DFT results

Formula, Symmetry, Case, Method, Remark, Result, experiment
BiIn3Se2Te4, Imm2, -, r2SCAN, doubtful, N(E) within ~0.2 eV of E_F 0.446 states/eV per atom, -
CGe₅Sn₂, "P3m1, #156", -, PBE, -, N(E) within ~0.2 eV of E_F 0.088 states/eV per atom; arithmetic mean of the Voigt and Reuss shear moduli 37.87 GPa; Hill-averaged Young's modulus 93.34 GPa; C11 108.5 GPa; C12 35.34 GPa; C13 22.86 GPa, -
Ag₃NbSe₄, "P4̄2m, #111", -, PBEsol, -, mass per unit volume 6.150 g/cc; mean nearest-neighbour distance 2.526 angstrom, -
L10 FeNi, -, biaxially strained by +3% in the (100) plane, PBEsol, without LO-TO splitting, highest phonon wavenumber at q = 0 (without LO–TO splitting) 266 cm⁻¹, -
W3ReSe8, Pmm2, -, LDA, -, N(E) within ~0.4 eV of E_F 0.212 states/eV per atom, -
lanthanum oxide (La₂O₃), "P3̄m1, #164", in the Y₂O₃ lattice, PET-OMat-S (machine-learned potential), -, bulk elastic modulus 239 GPa, "unstrained La2O3 (A-type hexagonal, P-3m1): bulk modulus = 113 GPa"
γ-germanium nitride, "Fd3̄m, #227", -, PBE+D3(BJ), -, total energy with respect to the I4̄3d structure -1.33 meV atom⁻¹, -
FNi₂P, "P3m1, #156", -, PBEsol, -, mass per unit volume 5.872 g/cc; mean nearest-neighbour distance 1.981 angstrom; lattice parameter along the a axis 2.822 angstrom; c lattice constant 6.862 angstrom; average nearest-neighbor distance at the 4-coordinate F site 2.141 angstrom, -
C₈GeSn, "R3m, #160", -, GFN1-xTB (tight binding), without LO-TO splitting, highest phonon wavenumber at q = 0 (without LO–TO splitting) 1196 cm⁻¹, -
Pt, Fm-3m, -, r2SCAN, -, bulk elastic modulus 274 GPa, bulk modulus = 277 GPa (fcc)
atokite (Pd₃Sn), -, in the Pd₃Ga lattice, LAK, -, mean magnitude of the group velocity on the Fermi surface 3.815 10⁵ m/s, -
WMoS2Se2, Pm, -, PBE+D3(BJ), -, total (electronic + ionic) dielectric constant 13.6, -